W$_3$RuK$_2$O$_{12}$ (space group R$\bar{3}$m, rhombohedral) was studied in r2SCAN shifted to the HSE06 gap, where its calculated onset above band gap equals 0.23 eV, its onset of direct absorption at 10 per μm equals 1.78 eV, its direct absorption at 589 nm equals 0.51 per μm and its efficiency of an ideal solar cell 0.5 μm thick by direct absorption equals 18.0 %.